DFT results

Calculations on rutile GeO2 with PBEsol yield a polycrystalline transverse sound velocity of 4.659 km s⁻¹ and an elastic-constant Debye temperature T_D of 729.6 K. In the lab, GeO2 (P42/mnm) shows a transverse speed of sound of 4.9 km/s (rutile, 298 K) and a Debye temperature of 870 K (tetragonal).
With HSEsol, we obtain for CrMoP2 (P-3m1) (1 + 1 superlattice) a polycrystalline transverse sound velocity of 5.088 km s⁻¹ and an elastic-constant Debye temperature T_D of 716.5 K.
Calculations on CuBSeS (P-4) (2 + 2 superlattice) with PBEsol yield a polycrystalline transverse sound velocity of 3.387 km s⁻¹ and an elastic-constant Debye temperature T_D of 454.1 K.
Calculations on YBiO4 (C2/c) with PBEsol yield a polycrystalline transverse sound velocity of 2.774 km s⁻¹ and an elastic-constant Debye temperature T_D of 392.4 K.
With PBEsol, we obtain for ordered ZnSe0.25Te0.75 (R3m) a polycrystalline transverse sound velocity of 2.094 km s⁻¹ and an elastic-constant Debye temperature T_D of 233.4 K.